DFT results

r2SCAN+rVV10 gives anhydrite (CaSO4) (Cmcm) a calculated minimum direct band gap of 7.43 eV.